otherwise hydrogen-covered silicon (001)-(2×1) surface, reaction Cl* + H* → HCl(g) (recombinative desorption) with one atom from each of two neighbouring top atoms that aren't dimerised (SiH-Cl and GeH-H), A = 2.36 nm² per surface cell by r2SCAN+rVV10 (remark: this method missed its lab check on barriers; a lower path may exist) => activation barrier 1.99 eV, reverse barrier (from the adsorbed products) 1.34 eV
GaAs, rhenium-on-gallium substitution (Re_Ga), charge state 0, 1×10²⁰ defects per cm³ by r2SCAN + T-matrix and Boltzmann transport (remark: this method missed its lab check) => mean phonon-defect scattering rate (0.5 THz) 0.034 ns⁻¹, mean phonon-defect scattering rate (1 THz) 0.60 ns⁻¹, mean phonon-defect scattering rate (1.5 THz) 4.7 ns⁻¹, mean phonon-defect scattering rate (2 THz) 21 ns⁻¹, mean phonon-defect scattering rate (3 THz) 17 ns⁻¹, mean phonon-defect scattering rate (4 THz) 14 ns⁻¹
amorphous Si3N4 with 4.3 NH2 and 4.3 NH per nm², reaction Mo(CO)6 → Mo(CO)5* + CO at a full inhibitor layer of pivalic acid (bound by tBuCOOH + NH2* → C5H9O2* + NH3; 3.4 per nm²), less one molecule per cell,, 1.16 nm² cell by r2SCAN+rVV10 (remark: one patch of a glass that a learned potential made; the slab has a lower form) => Bader charge of the reacting N atom at the transition state -1.59 e, Bader charge of the reacting Mo atom at the transition state 1.39 e, Bader charge of the reacting C atom at the transition state 1.19 e
a-SiO2 (4.1 OH/nm²), reaction OH* + FC6H4NH2 → C6H5FN* + H2O, 1.45 nm² supercell, gas pressure 10 Pa by transition-state theory on ωB97M-V//r2SCAN+rVV10 (remark: r2SCAN+rVV10 missed its lab check on sticking probabilities; one patch of a glass that a learned potential made; the slab has a lower form) => log10 of the net rate per site in s⁻¹, ignoring competing reactions (150 °C) -7.9, log10 of the net rate per site in s⁻¹, ignoring competing reactions (250 °C) -6.7, log10 of the net rate per site in s⁻¹, ignoring competing reactions (350 °C) -5.8, log10 of the net rate per site in s⁻¹, ignoring competing reactions (450 °C) -5.2
ZnInGaO4 (space group R3m), Y on In's site, ordered model, neutral, 1e20 defects/cm³, averaged over directions by PBEsol (partly with r2SCAN force constants) + T-matrix and Boltzmann transport (remark: the same calculation in r2SCAN missed its lab check; the real, disordered material conducts heat much less well) => lattice thermal conductivity at 300 K (free paths limited by boundaries to 20 nm) 5.35 W/(m K), lattice thermal conductivity at 300 K (free paths limited by boundaries to 100 nm) 9.56 W/(m K), lattice thermal conductivity at 300 K (free paths limited by boundaries to 1000 nm) 16.2 W/(m K)
gas-phase reaction IrCl(CO)2 + H2 → IrH(CO)2 + HCl by transition-state theory on ωB97M-V//PBE0-D3(BJ) (remark: not checked against measurements; the saddle lies below the separated products; oxidative addition wasn't searched) => log10 of the rate per molecule in s⁻¹ under 100 Pa of the co-reactant (200 °C) -2.5, log10 of the rate per molecule in s⁻¹ under 100 Pa of the co-reactant (300 °C) -0.6, log10 of the rate per molecule in s⁻¹ under 100 Pa of the co-reactant (400 °C) 0.7
surface reaction between CH3CH2OH* and N(CH3)2* giving HN(CH3)2* and CH3CH2O* on tungsten (110) by optB88-vdW//rev-vdW-DF2 (remark: not checked against measurements) => reaction energy (each species adsorbed separately) -0.82 eV
the Σ13 (52-70)[0001] symmetric tilt grain boundary in hcp Ru by RPBE (remark: not checked against measurements) => work of separation 4.26 J/m²
gas-phase dissociative electron attachment e⁻ + ReO(NMe2) → Re(NMe2)⁻ + O by B2GP-PLYP-D3(BJ)//ωB97X-D3(BJ) (remark: not checked against measurements) => thermochemical threshold energy at 0 K 6.56 eV
3C-SiC, chromium-on-silicon substitution (Cr_Si), most stable configuration of each charge state by r2SCAN (remark: not checked against measurements) => isotropic principal value of the elastic dipole (positive if it expands the crystal) (charge 0) 4.1 eV
NiAl (CsCl prototype), Σ3 (112)[1-10] symmetric tilt grain boundary, Mo on Al site, most favorable segregation site, 1 solute per 0.80 nm² by r2SCAN => shortest Mo-Ni distance from the solute 2.48 Å, shortest Mo-Al distance from the solute 2.54 Å, Bader charge of the Mo solute 0.03 e, Hirshfeld magnetic moment of the Mo solute 0.00 μB, Voronoi volume of the Mo solute 12.5 Å³
clean (010) face of orthorhombic NiSi (Pnma, shortest axis b), surface Ni atom (bonded to 4 Si, and to Cl of the adsorbate; 0.1 Å above the adsorbate-free surface's top heavy atom; one of 2 alike) beside intact adsorbed SiHCl3, coverage = 0.89/nm2 by r2SCAN+rVV10 (remark: the thin slab distorts; the surface is metastable, as it has a lower form; at best metastable, as a reacted form is lower) => shortest bond length Ni-Si 2.24 Å, longest bond length Ni-Si 2.38 Å, bond length Ni-Cl (to the adsorbate) 2.33 Å
D022 Al3Nb(112) / 2.4 O atoms per nm² / D022 Al3Nb(112) junction, stacking from bottom to top, close-packed rows parallel, leads aligned by PBEsol + Landauer transport (remark: the same calculation in r2SCAN missed its lab check on sharp joins of pure metals; an idealized interface; sensitive to the cell, as the crystal has few channels) => specific resistance 6.14 fΩ m², mean electron reflection probability 40.0 %, Landauer conductance per area 0.06509 ×10¹⁵ S/m²
gas-phase ion-pair formation e⁻ + MgH(iPr) → MgH⁻ + iPr⁺ + e⁻ by CCSD(T)//ωB97X-D3(BJ) (remark: not checked against measurements) => thermochemical threshold energy at 0 K 8.77 eV
a-TiO2 (4.1 OH/nm²), reaction Ru(chd)(CO)3 → Ru(chd)(CO)2* + CO (Ru(chd)(CO)3 = tricarbonyl(1,3-cyclohexadiene)ruthenium), A = 1.46 nm² per cell by optB88-vdW//r2SCAN+rVV10 (remark: not checked against measurements; one patch of a glass that a learned potential made) => reaction energy (from the separated reactants to the adsorbed products) 0.23 eV, reaction energy (from the separated reactants to the separated products) 0.49 eV, desorption energy of the gaseous product 0.26 eV
gas-phase reaction SiH3(GeH3) → SiH3 + GeH3 by CCSD(T)//PBE0-D3(BJ) => bond dissociation enthalpy at 298 K 305.6 kJ/mol
gas-phase reaction LiH → Li + H by a collision-limit estimate on r2SCAN-D4//PBE0-D3(BJ) (remark: not checked against measurements) => log10 of an upper bound on the high-pressure rate constant in s⁻¹ (200 °C) -10.1, log10 of an upper bound on the high-pressure rate constant in s⁻¹ (300 °C) -5.7, log10 of an upper bound on the high-pressure rate constant in s⁻¹ (400 °C) -2.6
Al(NH2)⁺ + Cl + 2e⁻ channel in electron ionization of gaseous AlCl(NH2) by CCSD(T)//ωB97X-D3(BJ) (remark: not checked against measurements) => thermochemical threshold energy at 0 K 11.74 eV
gas-phase reaction BMe2(StBu) → BMe2 + StBu by PBE0-D3(BJ) (remark: not checked against measurements) => bond dissociation enthalpy at 298 K 429.2 kJ/mol, reaction entropy at 298 K and 1 bar 188 J/(mol K)
a-Al2O3 (7.2 OH/nm²), inhibitor layer of 2,2,6,6-tetramethyl-3,5-heptanedione (enol) (bound by Hthd + OH* → C11H19O2* + H2O), A = 1.11 nm² per cell by HSE06-D3(BJ)//r2SCAN+rVV10 (remark: r2SCAN+rVV10 missed its lab check on layers' densities and losses; one patch of a glass that a learned potential made; the slab has a lower form) => reaction energy per added molecule (from 0 to 0.9 per nm²) -0.99 eV, reaction energy per added molecule (from 0.9 to 1.8 per nm²) -0.90 eV, reaction energy per added molecule (from 1.8 to 2.7 per nm²) 3.34 eV
a vacancy of O at the head-to-tail 90° domain wall on (101) in tetragonal PbTiO3, charge +2, defect at (0, 0.5, 0.5) of the non-polar parent's cell, one defect per 89 Å² of wall by PBEsol on r2SCAN+rVV10 geometries (remark: not checked against measurements; a lower bound) => barrier for the same area of wall without the defect 0.047 eV
reaction Hf(N(CH3)2)N* → HfN* + N(CH3)2* on Hf/N-terminated HfN(100) by harmonic transition-state theory on rev-vdW-DF2 (remark: this method missed its lab check on barriers; the program warned about an electronic state) => log10 of the forward rate constant in s⁻¹ (200 °C) 3.2, log10 of the forward rate constant in s⁻¹ (300 °C) 4.9, log10 of the forward rate constant in s⁻¹ (400 °C) 6.1, log10 of the backward rate constant in s⁻¹ (300 °C, per site at unit coverages) 8.4
gaseous Pt(OAc)2⁺, doublet, cation of: bis(acetato)platinum by ωB97X-D3(BJ) => zero-point energy 2.829 eV
gas-phase reaction BH2(iBu) → BH3 + Me2C=CH2 by r2SCAN-D4//ωB97M-V (remark: the same calculation in ωB97M-V missed its lab check; the saddle lies below the separated products) => activation enthalpy at 298 K (one step) 44.1 kJ/mol